Calculated properties

EV93 run on Rh8Pt, (110)-cut slab, film thickness ~11 Å, {100}-oriented with respect to the parent cubic axes finished: mean density of states in a window of roughly ±0.2 eV centred on EF = 1.522 states/eV per atom
DFT-LDA run on CdZnSi2As4 [I-4, No. 82] finished: directionally averaged hole effective mass (harmonic mean) = 0.155 mₑ, shear modulus (VRH average) = 38.65 GPa, Young's modulus (Voigt–Reuss–Hill average) = 98.82 GPa, C11 = 112.2 GPa, C12 = 55.43 GPa, C13 = 57.93 GPa
DFT (PBEsol) run on RuCoGaGe [F-43m, No. 216], (110) surface, 8.3 Å slab finished: computed band gap Eg = 0.00 eV
HISS run on Ca2HfPbO6 [P2_1/c, No. 14] finished: CBM effective mass = 0.57 mₑ
hybrid DFT (HSE06) run on Na2SrO2 [P-3m1, No. 164] finished: computed widest DOS gap near the Fermi level EF = 4.265 eV, computed HOMO-LUMO gap = 4.265 eV
HSE06+D3(BJ) run on Hf2TaSe6 [R-3] (remark: doubtful: it includes the strain energy of another functional's geometry) finished: ΔHf = -1.26 eV/atom
HISS+SOC run on TaIrCo [P6_3/mmc, No. 194], (10-10) surface, 3.7 Å slab finished: computed band gap Eg = 0.00 eV
DFT (PBEsol) run on PtPdNi2 [R-3m, No. 166], (11-20) surface, 5.3 Å slab finished: net magnetic moment μ = 0.46 μ_B/atom